DFT results

Formula	Symmetry	Functional	Magnitude of C_Q(Ni) [MHz]	Ni NQR frequency ν_NQR (highest line) [MHz]
C20H18F4N2NiO6	P-1	r2SCAN+rVV10	11.9	5.99